Calculated properties

Fr2K2Br3Cl in Pm, No. 6
functional: r2SCAN meta-GGA
formation energy: -2.08 eV/atom

LaSc2F3At6 in Cm, No. 8
functional: HSE06+D3(BJ)
calculated smallest direct gap: 2.151 eV

Rh2AgIn3 in P4/mmm, No. 123
functional: DFT (PBEsol)
bulk modulus: 127 GPa

Sn2Ge3 in Imm2, No. 44
functional: DFT (PBEsol)
calculated band gap: 0.00 eV